DFT results

compound & system & theory & remark & electron affinity (from the bulk band edge, face with the higher vacuum level) [eV] & electron affinity (from the bulk band edge, face with the lower vacuum level) [eV] \\
\hline
antipolar Pbca Hf$_{0.5}$Zr$_{0.5}$O$_2$ (011) slab in vacuum (8 cation layers) & orientation given in the axes of a 10.0 × 5.2 × 5.1 Å cell, Hf planes alternating with Zr planes, 3 H$_2$O per surface, in-plane cell area 73 Å² & r²SCAN+rVV10 & not checked against measurements; sensitive to the arrangement of H; the k-mesh can miss a band edge & 2.39 & 2.28 \\